DFT results

At the DD-RSH-CAM level, magnesium at an interstitial site (Mg(i)) in Si shows a distance from the Mg atom to its nearest neighbour, Si (charge +2) of 2.49 Å.

At the DD-RSH-CAM level, magnesium at an interstitial site (Mg(i)) in zinc blende GeSi shows a distance from the Mg atom to its nearest neighbour, Si (charge +2) of 2.53 Å.